{"compound": "Si-terminated ZrSi2(021) with one Zr atom 4.3 Å below the surface replaced by P", "system": "axes c < a < b, P relaxes off the site", "method": "rev-vdW-DF2", "vertical offset of P above the highest atoms of the clean substrate [Å]": -3.75, "P offset from the lattice site [Å]": 0.91, "nearest-neighbor P–Si distance [Å]": 2.27, "atoms-in-molecules (AIM) charge of phosphorus [e]": -0.94, "maximum relaxation distance of any host atom [Å]": 0.24}
{"compound": "P in place of one Ni atom 0.5 Å below the Ni/Si-terminated NiSi(111) surface", "system": "axes b < a < c, P relaxes off the site", "method": "rev-vdW-DF2", "vertical offset of P above the highest atoms of the clean substrate [Å]": 0.99, "P offset from the lattice site [Å]": 1.91, "nearest-neighbor P–Si distance [Å]": 2.26, "atoms-in-molecules (AIM) charge of phosphorus [e]": -1.06, "maximum relaxation distance of any host atom [Å]": 0.56}
{"compound": "P in place of one Pt atom 4.6 Å below the Pt(111) surface", "method": "rev-vdW-DF2", "vertical offset of P above the highest atoms of the clean substrate [Å]": -4.02, "P offset from the lattice site [Å]": 0.68, "nearest-neighbor P–Pt distance [Å]": 2.33, "atoms-in-molecules (AIM) charge of phosphorus [e]": 0.46, "maximum relaxation distance of any host atom [Å]": 0.23}